First-principles data

When CoGe (P6_3/mmc) (P63/mmc symmetry prior to optimization) is calculated with HSE06 hybrid DFT (remark: doubtful: it includes the strain energy of another functional's geometry), the relative total energy (C2/m phase taken as zero) is 70.01 meV atom⁻¹. We ran PET-MAD-S 1.6 (machine-learned potential) on CuS (F-43m) and found that its relative total energy (C2/m phase taken as zero) is -86.24 meV atom⁻¹. We ran AM05 on Sc2O3 (R3m) (remark: doubtful: it includes the strain energy of another functional's geometry) and found that its relative total energy (C2/m phase taken as zero) is 64.56 meV atom⁻¹. We ran RPA@r2SCAN on SrHOCl (P3m1) and found that its relative total energy (C2/m phase taken as zero) is 26.39 meV atom⁻¹. We ran PET-OMat-S+D3(BJ) (machine-learned potential) on CdI2-type SiS2 and found that its relative total energy (C2/m phase taken as zero) is -125.1 meV atom⁻¹. When cubic perovskite BaBiO3 is calculated with MACE-MPA-0 (machine-learned potential), the relative total energy (C2/m phase taken as zero) is 20.86 meV atom⁻¹. We ran PBEsol+D3(BJ) on SbSe2 (P-3m1) (remark: doubtful: it includes the strain energy of another functional's geometry) and found that its relative total energy (C2/m phase taken as zero) is 39.83 meV atom⁻¹.